an extra Ni atom in amorphous In2O3 (charge +3, Fermi level at mid-gap, mean over cells' lowest sites) was studied in DD-PBE0 on r2SCAN geometries (remark: not checked against measurements; a learned potential made the glass), where its incorporation energy relative to an isolated Ni atom equals -6.37 eV.

A substitutional magnesium dopant in germanium (Ge) (at the measured lattice, charge -1, spin 1/2, about Cs symmetry, nucleus: Ge with 4 Ge at 2.45 Å, 3.89 Å from the atom with the most spin) was studied in PBEsol on HSE06 geometries (remark: not fully relaxed; probably depends on the cell's size; sensitive to the k-mesh; the isotropic part lacks core polarization), where its isotropic ⁷³Ge hyperfine constant equals -2.59 MHz and its uniaxial part (A∥ − A_iso)/2 of the Ge-73 hyperfine tensor equals -1.35 MHz.

The reaction H(g) + SiH2Cl* → SiH2* + HCl(g) (abstraction by a radical) at a surface Si atom on 3C-SiC(001)-2x1, H-covered except at the site (neighbouring Si site occupied by H, cell area 1.52 nm²) was studied in RPBE//r2SCAN+rVV10 (remark: not checked against measurements), where its E_ads of the unreacted molecule (negative = bound) equals 0.10 eV, its reaction energy from separated reactants to separated products equals -0.20 eV, its energy of the adsorbed products relative to the separated reactants, before desorption equals -0.13 eV and its desorption energy of the gaseous product equals -0.08 eV.

Within transition-state theory on r2SCAN+rVV10, the reaction Zn-O-H* + InMe3 → Zn-O-InMe2* + CH4 (next cycle's ligand exchange; following O-H* + ZnMe2 → O-ZnMe* + CH4 and then O-ZnMe* + H2O → O-Zn(OH)* + CH4; the grafted Zn is bonded to one O and one OH of the surface) on α-cristobalite SiO2(101) with 4.9 single silanols per nm² (1.63 nm² cell) (remark: this method missed its lab check on barriers; a lower path may exist) is found to have a log10(r/s⁻¹) per free site from the gas at 1 Torr and 200 °C of 3.4, a log10(r/s⁻¹) per free site from the gas at 1 Torr and 300 °C of 3.0, a log10(r/s⁻¹) per free site from the gas at 1 Torr and 400 °C of 2.7, a log10 k for the surface reaction of the adsorbed reactant (k in s⁻¹, 100 °C) of 2.0, a log10 k for the surface reaction of the adsorbed reactant (k in s⁻¹, 200 °C) of 4.3 and a log10 k for the surface reaction of the adsorbed reactant (k in s⁻¹, 300 °C) of 5.8.

The recoil ejection of F from the surface of fluorinated monoclinic ZrO2(-111) surface with 18.0 F atoms per nm² (F atom 0.86 Å below the topmost atom, with 2 F-Zr bonds to the surface, 8.146 eV recoil along the outward surface normal, 1.33 nm² cell, 0 K, single trajectory) was studied in r2SCAN molecular dynamics, where its fluorine height increase Δh at 65.6 fs equals 3.51 Å.

Within LDA, Pca2_1 ZrO2:(Y,Si) with 12.5% Y and 6.25% Si on the cation sublattice and 3.12% charge-compensating V_O on the O sublattice (zero external stress, random alloy modelled by one Zr26Y4Si2O62 SQS) (remark: the polar phase is strongly distorted) is found to have a ⟨ε^S⟩, static relative permittivity of 31.6, a static dielectric constant along the long a axis at fixed strain of 21.8, a low-frequency dielectric constant along [010], clamped cell of 27.4 and a static k value along the polar c axis at fixed strain of 45.5.

Within HSE06+D3(BJ), a near-interfacial O_i defect in the a-HfO2/single-layer WS2 heterostructure (0.1 Å into the monolayer WS2 from interface 1, bonded to 1 S at charge 0, bonded to 1 H + 1 Hf at charge -2) (remark: one site in one model; a metastable level; this method missed its lab check) is found to have an E(0/-1) − E_v, 1L-WS2 of 1.94 eV, a (0/-1) transition level below the conduction band minimum of monolayer WS2 of 0.13 eV, an ε(0/-1) − E_VBM, a-HfO2 of 3.20 eV and a (0/-1) charge transition level below the CBM of amorphous HfO2 of 2.36 eV.

a single Ni adatom at an A step (with a square microfacet) of Ag(111) was studied in transition-state theory on r2SCAN+rVV10 (remark: this method missed its lab check on barriers; functionals disagree on its spin), where its single-path rate of terrace migration by hopping at 25 °C equals 9.9e+10 s⁻¹.